r2SCAN on r2SCAN+rVV10 geometries run on Pca2_1 ZrO2 (110) slab in vacuum (8 cation layers), polarization along c, H2O adsorbed on both sides, 1 per side per 37 Å² surface cell (remark: not checked against measurements) finished: total energy referenced to the bulk monoclinic (P21/c) crystal and isolated H2O molecules at T = 0 K = 269.1 meV per cation, E(parent bulk) − E(monoclinic P21/c bulk) = 50.0 meV per cation
ωB97X-D3(BJ) run on gaseous MoCp2⁺, quartet, cation of: bis(cyclopentadienyl)molybdenum finished: zero-point energy = 4.651 eV
HSE06 (partly with r2SCAN force constants) + T-matrix and Boltzmann transport run on magnesium oxide MgO, C on the O site, charge state +4, off-site C (interstitial–vacancy-like), free-carrier scattering neglected, defect concentration 1×10²⁰ cm⁻³ (remark: the same calculation in r2SCAN missed its lab check on dopants that give free carriers; the defect's scattering is probably a little low) finished: average rate of phonon scattering by defects at 2 THz = 13 ns⁻¹, average rate of phonon scattering by defects at 3 THz = 57 ns⁻¹, average rate of phonon scattering by defects at 4 THz = 210 ns⁻¹, average rate of phonon scattering by defects at 6 THz = 250 ns⁻¹, average rate of phonon scattering by defects at 8 THz = 320 ns⁻¹, average rate of phonon scattering by defects at 12 THz = 340 ns⁻¹
HSE06 on r2SCAN+rVV10 geometries run on single GeSe sheet adopting the SnS crystal structure, -4% equibiaxial strain, relaxation seeded with a polar structure (remark: not checked against measurements) finished: calculated bandgap energy = 1.1 eV
LAK + Landauer transport run on Σ19 (331)[1-10] symmetric tilt grain boundary in bcc Nb (remark: the same calculation in r2SCAN missed its lab check) finished: RA product = 0.654 fΩ m², mean electron reflectivity = 54.7 %, ballistic Landauer conductance per unit area = 0.8354 ×10¹⁵ S/m²
DFT-r2SCAN run on B-for-Si substitution at the Σ11 (113)[1-10] symmetric tilt grain boundary in cubic fluorite-type CoSi2, preferred segregation site, areal solute density 1/0.94 nm⁻² finished: minimum B-Si distance from the solute = 2.06 Å, minimum B-Co distance from the solute = 2.10 Å, Bader charge on the B solute atom = -0.66 e, volume of the Voronoi polyhedron around the B solute = 10.7 Å3
PBE0-D3(BJ)/SMD//B3LYP-D4 with no outer waters run on the aqueous conversion of [Ta(HPO4)(OH)3(H2O)2] (distorted octahedral, singlet, ligand bound by 1 phosphoryl O, protonated at phosphoryl O) to [Ta(HPO4)(OH)3(H2O)] (octahedral, singlet, ligand bound by 2 phosphoryl O, protonated at phosphoryl O), balanced by liquid water; ligand, in any protonation state: phosphate (remark: not checked against measurements) finished: standard-state Gibbs free energy change (25 °C) = -3.9 kJ/mol
B2GP-PLYP-D3(BJ)//ωB97X-D3(BJ) run on dissociative electron attachment to gas-phase HfCl3(NiPr2) forming NiPr2⁻ and HfCl3 (remark: not checked against measurements) finished: thermodynamic threshold (T = 0 K) = 3.75 eV
DFT-PBEsol run on a-SiO2 terminated by OH at an areal density of 4.1 nm⁻², band of the O-H stretch of hydrogen-bonded OH bonded to Si (the 2nd highest in wavenumber of 3 such; one mode per cell) at the reacting site before the step O-H* + O-Hf(C5H5)(NMe2)2* → (O)2Hf(C5H5)(NMe2)* + HNMe2 (earlier: HfCp(NMe2)3 binds at O-H and loses NMe2 as HNMe2), slab model with a cell area of 1.5 nm² (remark: not checked against measurements; one small patch, and a learned potential made the glass; rough, from few k-points) finished: IR intensity per cell summed over both in-plane directions = 2400 km/mol
DFT-HSE06 run on 3C-SiC (F-43m), Cl on C's site (remark: a further charge may be stable) finished: highest stable charge q = 3 e, lowest thermodynamically stable charge state = 0.00 e
rev-vdW-DF2 run on tetragonal tungsten silicide WSi2(102) surface (I4/mmm, No. 139), outer planes as cut: W/Si/Si/W at depths of 0.0/0.4/0.8/1.2 Å, axes: 3.2 × 3.2 × 7.9 Å (remark: not checked against measurements) finished: E_surf (at mid-range chemical potentials) = 3.3 J m⁻², E_surf (Si-poor limit) = 3.2 J m⁻², E_surf (Si-rich limit) = 3.4 J m⁻²
rev-vdW-DF2 run on Si(100)-(2×1), with one H on each dimer atom, band of the skeletal bend at B bonded to two Cl and Si (mixed with the skeletal bend at Si bonded to B and three Si; motion of the slab's own bonds; one mode per cell) at the reacting site after the step Si-H* + BCl3 → Si-BCl2* + HCl, 1.2 nm² cell (remark: not checked against measurements; the product may have lower forms; less sure, as it couples to atoms that were held) finished: IR intensity per cell from the dynamic dipole normal to the surface = 0.0 km/mol
scalar-relativistic r2SCAN run on an isolated pair of neutral H and Ag atoms, lowest electronic state found, spin-unrestricted finished: expectation value of S² at a separation of 0.6 Å = 0.00, expectation value of S² at a separation of 0.7 Å = 0.00, expectation value of S² at a separation of 0.8 Å = 0.00, expectation value of S² at a separation of 0.9 Å = 0.00, expectation value of S² at a separation of 1 Å = 0.00, expectation value of S² at a separation of 1.1 Å = 0.00
r2SCAN+rVV10 run on amorphous Si40C44H60 (SiC:H, [H] = 42 at.%), one He atom, lowest-energy site in one cell, centered 2.89 Å from the nearest atom of the pristine glass, shortest contact He–H 2.89 Å (remark: not checked against measurements; the glass is a bond-switching model) finished: E(host + dissolved gas) − E(host) − E(free gas) = -0.04 eV, zero-point energy (ZPE) contribution to the energy of solution = 0.01 eV
optB88-vdW on rev-vdW-DF2 geometries run on adsorbate-free Mo(110) surface, ordered monolayer of the sulfonic acid C8H18O3S (R-SO3H → RSO3* + ½ H2, R = octyl), grafting density 3.58 molecules/nm², 1 per simulation cell (remark: not checked against measurements) finished: monolayer formation energy per molecule from the uncoated substrate and the vapor (negative values favorable) = -3.38 eV
r2SCAN+rVV10 run on aluminum antimonide AlSb, Ta on the Al site finished: Q_Bader(Ta), q = +2 = 1.20 e, Q_Bader(Ta), q = +1 = 1.13 e, Q_Bader(Ta), q = 0 = 1.01 e, Q_Bader(Ta), q = -1 = 0.68 e, Q_Bader(Ta), q = -2 = 0.37 e
PBE0-D3(BJ)//ωB97X-D3(BJ) run on gas-phase dissociative ionization e⁻ + CoCp → Co + Cp⁺ + 2 e⁻ (remark: not checked against measurements) finished: thermodynamic threshold (T = 0 K) = 11.07 eV
ωB97X-D3(BJ) run on gas-phase reaction Si(CH3)2(N(CH3)2)2 + SiF(OH)(OSiH3)2 → Si(CH3)2(N(CH3)2)(OSiF(OSiH3)2) + HN(CH3)2, second reactant: a molecular model of a silanol beside a fluoride; surface modeled: silica finished: ΔS_r(T = 298 K, P = 1 bar) = -45.0 J/(mol K), ZPE contribution to the enthalpy of reaction = 7.6 kJ/mol
DFT-r2SCAN run on TiTaN2 (I41/amd), Co on Ta's site, an ordered alloy finished: net Bader charge of cobalt = 0.90 e, local magnetic moment on Co = 1.94 Bohr magnetons, V_rel = -0.7 Å3, nearest Co–N separation = 2.17 Å
rev-vdW-DF2 run on single Co adatom on clean GaN(10-10) (remark: the same calculation in r2SCAN+rVV10 missed its lab check on barriers; assumes that the spin changes freely along the path; functionals disagree on its spin) finished: lowest-barrier direction's hop activation energy = 0.330 eV, hopping barrier in the direction with the second-lowest diffusion barrier = 1.381 eV
LC-ωPBE-D3(BJ)/SMD//B3LYP-D4 run on the aqueous cleavage of the Ge-Si bond of GeH(SiH3)(OH)-SiH3 (a cluster model of SiGe) by F⁻, 3 further explicit waters, etchant at 1 mol/L, direct path with no adduct (remark: this method missed its lab check; no saddle was found, so a constrained structure stands in for it) finished: G_rel of the first TS (Ge-F forming, Ge-Si breaking) at 25 °C, referenced to the free reactants = 155.9 kJ/mol
DFT-PBEsol run on single Au adatom on monolayer h-BN, unreacted with the surface (remark: the same calculation in r2SCAN+rVV10 missed its lab check) finished: energy released on adsorbing a free atom from vacuum (positive if exothermic) = 0.41 eV
ωB97M-V//r2SCAN+rVV10 run on AlMe2Cl on the clean, unpassivated InP(110) surface, adsorbed without dissociation, 0.68/nm² (remark: the same calculation in r2SCAN+rVV10 missed its lab check) finished: E(adsorbate/surface) − E(surface) − ½E([AlMe2Cl]2) = -1.19 eV
HSE06 on r2SCAN geometries run on amorphous In-Zn oxide (In:Zn = 1:3), O atom (bonded to 1 In and 3 Zn; 2.47 Å from the defect) at interstitial H (charge -1; as H on metal; nearest metals Zn at 1.6 Å, Zn at 1.8 Å, Zn at 1.8 Å, Zn at 2.5 Å and Zn at 3.3 Å) (remark: such values missed their lab check; a learned potential made the glass; usually not the lowest form at this charge) finished: electric quadrupole coupling constant C_Q of the O-17 nucleus = 1.87 MHz
DFT-r2SCAN run on amorphous form of In2O3, O atom (bonded to 4 In; 3.25 Å from the defect) at an O vacancy holding two H (charge 0; as two H on metals; the missing O was bonded to 4 In; nearest metals In at 2.0 Å, In at 2.2 Å, In at 2.3 Å, In at 2.6 Å and In at 3.7 Å) (remark: such values missed their lab check; a learned potential made the glass; the sign means little, as η is near 1) finished: electric quadrupole coupling constant C_Q of the O-17 nucleus = -1.97 MHz, EFG tensor asymmetry = 0.90
optB88-vdW//rev-vdW-DF2 run on Si-terminated MoSi2(10-11) slab (hexagonal bulk structure) with SiBr2 adsorbed (remark: the same calculation in rev-vdW-DF2 missed its lab check; some starts fell apart, so it may be short-lived) finished: surface binding energy of the adsorbate, E_b (negative if bound) = -2.43 eV, formation energy relative to HBr(g), SiH4(g) and H2(g) = -2.70 eV
r2SCAN+rVV10 run on initially bare rutile TiO2(110), after replacing 7.8 O per nm² by 2 Cl each, reaction O(surface) + 2 HCl(g) → 2 Cl(surface) + H2O(g), 1.15 nm² cell (remark: not checked against measurements; a rebuilt layer, which a real surface needn't reach; sensitive to the slab's thickness) finished: mean ΔE_rxn from zero up to this coverage = -0.25 eV, mean energy of reaction for raising the coverage from 5.2 per nm² to this value = 0.54 eV
r2SCAN on r2SCAN+rVV10 geometries run on free-standing HfO2 slab (parent phase: antipolar orthorhombic Pbca, orientation: (100), cation layers: 6), bare slab, Miller indices for a 10.0 × 5.2 × 5.0 Å cell (remark: not checked against measurements) finished: E_surf (mean of both faces) = 2.1 J m⁻², energy with respect to the bulk monoclinic (P21/c) phase = 621.8 meV per cation, E(parent bulk) − E(monoclinic P21/c bulk) = 44.1 meV per cation, unsigned vacuum potential jump ΔV_vac between opposite faces = 0.00 eV
DFT-r2SCAN run on Pca2_1 HfO2:(Y,Gd) with 6.25% Y and 6.25% Gd on the cation sublattice and 3.12% charge-compensating V_O on the O sublattice, stress-free, one Hf28Y2Gd2O62 SQS, monodomain, 1 = long axis, 3 = polarization direction with fluorite as the nonpolar reference (remark: not checked against measurements) finished: piezoelectric coefficient e33 = -0.79 C m⁻², piezoelectric coefficient e31 = -0.83 C m⁻², piezoelectric coefficient e32 = -1.11 C m⁻², piezoelectric coefficient e15 = 0.02 C m⁻², piezoelectric coefficient e24 = 0.61 C m⁻²
rev-vdW-DF2 run on transition state for diffusion of O into the Ru/Si-terminated CsCl-type RuSi(110) surface, θ_O = 1.4 atoms/nm², between the lowest surface minimum and the lowest subsurface minimum at depth ≤ 2.15 Å finished: frequency ν of the softer of the two O vibrations perpendicular to the diffusion path, host held fixed = 464 cm^-1, ν_⊥(O) (higher of two modes perpendicular to the path, fixed host) = 554 cm^-1
DFT-HSE06 run on monoclinic (P21/c) ZrO2 with Al on 6.25% of the cation sites and compensating vacancies on 1.56% of the O sites, with the dopants filling adjacent cation planes in turn, normal to the polar phase's b axis, stress-free, Zr30Al2O63 cell (remark: not checked against measurements) finished: calculated bandgap energy (counting any defect levels) = 5.3 eV
optB88-vdW//rev-vdW-DF2 run on gamma2-CoZn13 (remark: not checked against measurements) finished: ΔE_f = 0.0 eV atom⁻¹